compound, space group, method, remark, result
LaCuO3, "R-3c, #167", r2SCAN, -, theoretical density 7.24 g/cm^3; cohesive energy (E_coh) 5.54 eV atom⁻¹
PrCoGa2, "Cmmm, #65", r2SCAN, 4f moments left out, largest atomic magnetic moment 1.37 μB; μ0M 0.00 T; absolute spin polarisation at the Fermi level 0.00 %; magnetic energy difference ΔE = E_other − EFM (lowest-energy other order) -76 meV per magnetic atom